DFT results

When a neutral Ru vacancy in Ru3Te8 in R-3 (33-atom cell, Ru-rich) is calculated with r²SCAN, the defect formation energy is 1.30 eV.

When a V$_{Ga}$ (q = 0) center in Ga$_{2}$Ag$_{7}$Mg$_{3}$ in I4/mmm, #139 (24-atom cell, from the pure elements) is calculated with SevenNet-0 (machine-learned potential) (remark: doubtful: it relaxed to a cell whose proportions differ from the given one's by over 8%), the defect formation energy is 0.85 eV.

We ran HSE on a V$_{N}$ (q = 0) center (next to 1 Al, 2 Ga and 1 In) in Al$_{2}$Ga$_{5}$InN$_{8}$ in P$\bar{4}$m2, #115 (32-atom cell, from the pure elements) (remark: doubtful: it includes the strain energy of another functional's geometry) and found that its defect formation energy is 3.89 eV.

When a Zn$_{Mg}$ (q = 0) center (site 1 of 2) in Zn$_{8}$LaMg$_{4}$ in C2/m, #12 (26-atom cell, from the pure elements) is calculated with vdW-DF2 (remark: doubtful: it includes the strain energy of another functional's geometry), the defect formation energy is -0.02 eV.

When a V$_{C}$ (q = 0) center in Y$_{4}$CNO$_{2}$ in I4/mmm, #139 (32-atom cell, from the pure elements) is calculated with PET-MAD-S 1.6 (machine-learned potential), the defect formation energy is 2.04 eV.

We ran GGA-PBEsol on a W$_{Mn}$ (q = 0) center in Mn$_{4}$WNb in F$\bar{4}$3m, #216 (24-atom cell, from the pure elements) and found that its defect formation energy is 1.04 eV.

When a V$_{Sr}$ (q = 0) center in CeSrN$_{2}$ in R$\bar{3}$m, #166 (28-atom cell, from the pure elements) is calculated with PET-OMat-S (machine-learned potential), the defect formation energy is 4.09 eV.

When a V$_{In}$ (q = 0) center (next to 1 Ga and 3 S) in GaIn$_{2}$Se$_{2}$S in P3m1, #156 (36-atom cell, from the pure elements) is calculated with r2SCAN+D3(BJ) (remark: doubtful: it includes the strain energy of another functional's geometry), the defect formation energy is 3.85 eV.

When a H$_{i}$ (q = 0) center in Sc$_{3}$Si$_{5}$ in P1, #1 (32-atom cell, Si-rich) is calculated with HSE (remark: doubtful: it includes the strain energy of another functional's geometry), the defect formation energy is 0.34 eV.

When a V$_{Ca}$ (q = 0) center (site 1 of 2) in Ca$_{8}$As$_{5}$Se in I$\bar{4}$, #82 (28-atom cell, from the pure elements) is calculated with HSE (remark: doubtful: it includes the strain energy of another functional's geometry), the defect formation energy is 3.32 eV.

When a V$_{S}$ (q = 0) center in Co$_{2}$FeS$_{4}$ in I4$_{1}$/amd, #141 (28-atom cell, from the pure elements) is calculated with PET-OMat-S (machine-learned potential), the defect formation energy is 2.35 eV.

When a neutral Au vacancy (14-fold site) in Mg2Au4CuSn in R-3m (32-atom cell, from the pure elements) is calculated with r²SCAN, the defect formation energy is 0.17 eV.

When a V$_{Mo}$ (q = 0) center (next to 8 Mo) in Mo$_{2}$Ta in P4/mmm, #123 (24-atom cell, Ta-rich) is calculated with PET-OMat-S (machine-learned potential), the defect formation energy is 3.80 eV.

When a Pb$_{Te}$ (q = 0) center (next to 3 Pb and 3 Sn) in SnCdPb$_{2}$Te$_{4}$ in R3m, #160 (32-atom cell, from the pure elements) is calculated with r²SCAN, the defect formation energy is 1.80 eV.

We ran r2SCAN+SOC on a neutral Ca vacancy in Ca2IrCuN in P4/mmm (30-atom cell, from the pure elements) (remark: doubtful: it includes the strain energy of another functional's geometry) and found that its defect formation energy is 2.68 eV.

We ran optB88-vdW on a neutral In vacancy in Ag12In6Sn in R-3 (38-atom cell, from the pure elements) (remark: doubtful: it includes the strain energy of another functional's geometry) and found that its defect formation energy is -0.20 eV.

When a neutral Cu-on-Ge antisite in Cu2CdGeSe4 in Pc (32-atom cell, from the pure elements) is calculated with LDA (remark: doubtful: it includes the strain energy of another functional's geometry), the defect formation energy is 1.03 eV.

We ran HSE on a v$_{C}$ (q = 0) center in AlV$_{4}$MgC$_{2}$ in P$\bar{6}$m2, #187 (32-atom cell, from the pure elements) (remark: doubtful: it includes the strain energy of another functional's geometry) and found that its defect formation energy is 3.07 eV.

When a V$_{Si}$ (q = 0) center (next to 2 Pd, 6 Sc and 1 Si) in Pd$_{4}$Sc$_{5}$Si$_{6}$ in C2/m, #12 (30-atom cell, from the pure elements) is calculated with GGA-PBEsol, the defect formation energy is 3.17 eV.

When a Sr$_{Rb}$ (q = 0) center in CdSrRb$_{2}$As$_{2}$ in P$\bar{4}$m2, #115 (24-atom cell, from the pure elements) is calculated with GGA-PBEsol, the defect formation energy is -0.15 eV.

When a neutral H interstitial in Mg8Rh2Au in P-1 (33-atom cell, from the pure elements) is calculated with WC (remark: doubtful: it includes the strain energy of another functional's geometry), the defect formation energy is -0.45 eV.

When a V$_{In}$ (q = 0) center (site 1 of 2) in InPd$_{3}$As in P1, #1 (30-atom cell, from the pure elements) is calculated with AM05 (remark: doubtful: it includes the strain energy of another functional's geometry), the defect formation energy is 1.99 eV.

When a V$_{As}$ (q = 0) center (site 1 of 5) in Ga$_{2}$InB$_{2}$As$_{5}$ in Cm, #8 (30-atom cell, from the pure elements) is calculated with PET-OMat-S (machine-learned potential), the defect formation energy is 0.14 eV.

We ran r2SCAN+D3(BJ) on a neutral K vacancy (site 2 of 2) in K4RuN6O12 in R-3 (46-atom cell, from the pure elements) and found that its defect formation energy is 4.94 eV.

We ran GGA-PBEsol on a V$_{Zr}$ (q = 0) center in NiTi$_{2}$ZrSi$_{4}$ in Pm, #6 (32-atom cell, from the pure elements) and found that its defect formation energy is 3.03 eV.

We ran r²SCAN on a Mo$_{Ta}$ (q = 0) center (next to 4 Mo and 4 Nb) in Mo$_{3}$NbTa$_{4}$ in Pmmm, #47 (32-atom cell, from the pure elements) and found that its defect formation energy is -0.21 eV.

When a V$_{Te}$ (q = 0) center (site 2 of 3) in PtTiSTe$_{3}$ in P3m1, #156 (24-atom cell, from the pure elements) is calculated with r2SCAN+D3(BJ), the defect formation energy is 1.53 eV.

We ran MACE-MPA-0 (machine-learned potential) on a Sr$_{Pt}$ (q = 0) center (5-fold site) in Pt$_{3}$RuSr$_{2}$Ge$_{4}$ in P$\bar{4}$m2, #115 (30-atom cell, from the pure elements) and found that its defect formation energy is 3.42 eV.

We ran r2SCAN-L on a V$_{Pd}$ (q = 0) center in Pd$_{3}$CaS$_{4}$ in Pm$\bar{3}$n, #223 (32-atom cell, from the pure elements) and found that its defect formation energy is 2.31 eV.

When a neutral Al-on-Mn antisite (6-fold site) in Mn3Al2B2 in Cmmm (35-atom cell, from the pure elements) is calculated with r²SCAN (remark: doubtful), the defect formation energy is 1.74 eV.

When a neutral La vacancy in CaLa2CoO6 in R-3 (30-atom cell, from the pure elements) is calculated with r2SCAN+rVV10 (remark: doubtful: it includes the strain energy of another functional's geometry), the defect formation energy is 11.50 eV.

When a V$_{Pd}$ (q = 0) center (next to 6 Ni and 6 Pd) in Ni$_{2}$Pd$_{3}$ in C2/c, #15 (30-atom cell, Pd-rich) is calculated with PET-OMat-S (machine-learned potential), the defect formation energy is 1.31 eV.